{"compound": "TbBiSe3", "space_group": "R3m", "system": "V_Se⁰ center", "method": "r2SCAN+rVV10", "remark": "4f moments left out", "ΔM_tot per vacancy [μB]": 0.00}
{"compound": "BaRh3Ga2", "space_group": "P6/mmm", "system": "V_Rh⁰ center", "method": "r2SCAN meta-GGA", "ΔM_tot per vacancy [μB]": 0.00}
{"compound": "zinc-blende gallium nitride", "space_group": "F-43m", "system": "V_N⁰ center", "method": "r2SCAN meta-GGA", "ΔM_tot per vacancy [μB]": 0.00}
{"compound": "Pr2GaSe", "space_group": "Cmcm", "system": "V_Se⁰ center", "method": "r2SCAN meta-GGA", "remark": "4f moments left out", "ΔM_tot per vacancy [μB]": 0.00}